Computed values

Within r2SCAN+rVV10, a 5-atom Zn cluster on Mo(110) (lowest form found, unreacted with the surface) (remark: this method missed its lab check) is found to have an energy gain per atom on clustering of isolated adatoms (positive if clustering is favourable) of 0.24 eV, a dissociation energy for loss of one atom as an isolated adatom of 0.40 eV, a formation energy per metal atom (reference: bulk metal) of -0.47 eV, an average energy per atom needed to remove all atoms of the cluster from the surface to vacuum as free atoms of 2.15 eV and an energy required to break up into separate 3- and 2-atom clusters on the surface of 0.48 eV.

Within DFT (PBEsol), a single Au adatom at an A step (with a square microfacet) of Ir(111) (remark: the same calculation in r2SCAN+rVV10 missed its lab check on metal adatoms) is found to have an atomic adsorption energy at the ascending step edge, relative to the free atom (negative if bound) of -4.257 eV.

Within rev-vdW-DF2 + harmonic transition-state theory, inward F diffusion at Ti(0001) (θ_F = 1.9 atoms/nm², lowest surface minimum → lowest subsurface minimum ≤ 2.15 Å deep) (remark: not checked against measurements; magnetic, but relaxed without spin) is found to have a log₁₀ rate constant (s⁻¹) at 200 °C of -16.1, a log₁₀ rate constant (s⁻¹) at 300 °C of -11.0 and a log₁₀ rate constant (s⁻¹) at 400 °C of -7.5.

Within DFT (r2SCAN), the W-H pair (W(Hf)–H(i)) in monoclinic HfO2 (P2_1/c) (net magnetization 0 μB (q = +3), 1 μB (q = +2)) (remark: the pair isn't bound at some charges; such values missed their lab check) is found to have a lattice relaxation energy in charge state +3, starting from the relaxed structure of charge state +2 of 0.83 eV, a SHR in charge state +3, from the geometry of charge state +2 of 15, a ħΩ (charge +3, +3/+2 configuration coordinate) of 46 meV, a lattice relaxation energy in charge state +2, starting from the relaxed structure of charge state +3 of 0.86 eV, a SHR in charge state +2, from the geometry of charge state +3 of 16 and a ħΩ (charge +2, +3/+2 configuration coordinate) of 46 meV.